DFT results

La4SSe3 (space group Pm-3m, cubic) was studied in GGA-PBE (remark: doubtful), where its mean density of states in a window of roughly ±0.2 eV centred on E_F equals 0.642 states/eV per atom. Within SCAN, cadmium antimonide (CdSb4) (space group P2_1/c, monoclinic) is found to have a mean density of states in a window of roughly ±0.2 eV centred on E_F of 0.079 states/eV per atom. Cd3Se2Te (space group Immm, orthorhombic) was studied in GGA-PBE, where its mean density of states in a window of roughly ±0.2 eV centred on E_F equals 0.223 states/eV per atom. Within r²SCAN, a 2D sheet of zirconium tin telluride (ZrSnTe4) is found to have a mean density of states in a window of roughly ±0.2 eV centred on E_F of 0.255 states/eV per atom. Within GGA-PBEsol, platinum nickel germanide (PtNiGe) (space group Pm, monoclinic) (ε_[001] = -2%, uniaxial) is found to have a mean density of states in a window of roughly ±0.2 eV centred on E_F of 0.277 states/eV per atom, an energy relative to the unstrained structure of 1.786 meV atom⁻¹ and a uniaxial normal stress (compression negative) of -1.901 GPa. copper lead oxide (CuPbO2) (space group P4mm, tetragonal) was studied in GGA-PBE (remark: doubtful), where its mean density of states in a window of roughly ±0.2 eV centred on E_F equals 0.252 states/eV per atom. FePt2Ni intermetallic (space group P4/mmm, tetragonal) (+1.5% shear, axes [100] and [001]) was studied in optB86b-vdW, where its mean density of states in a window of roughly ±0.2 eV centred on E_F equals 0.903 states/eV per atom, its mean Fermi velocity ⟨v_F⟩ equals 3.383 10⁵ m/s, its DOS spin polarization near E_F equals -54.09 %, its highest spin moment of any atom equals 3.104 μB, its energy relative to the unstrained structure equals 1.116 meV atom⁻¹ and its τ equals 1.771 GPa. Within BLYP, Si7C3 (space group R3m) (+1.5% biaxial strain in the (0001) plane) is found to have a mean density of states in a window of roughly ±0.2 eV centred on E_F of 0.123 states/eV per atom and a mean in-plane stress (negative in compression) of 2.575 GPa.